DFT results

r2SCAN+rVV10 with HSE06 band edges gives a WSeTe/ZrSeS heterobilayer (remark: unreliable, as it has next to no gap; this method failed a lab check: barrier for holes) a valence band offset (bottom layer relative to the top layer) of -1.27 eV. r2SCAN+rVV10 with HSE06 band edges predicts that WS2 on arsenene (remark: this method failed a lab check: barrier for holes) has a valence band offset (bottom layer relative to the top layer) of 0.161 eV. r2SCAN+rVV10 with HSE06 band edges gives a ZrSe3/In2Se3-tet heterobilayer (remark: this method failed a lab check: barrier for holes) a valence band offset (bottom layer relative to the top layer) of 0.282 eV. r2SCAN+rVV10 with HSE06 band edges predicts that a GaS/WTeSe heterobilayer (remark: this method failed a lab check: barrier for holes) has a valence band offset (bottom layer relative to the top layer) of 1.43 eV.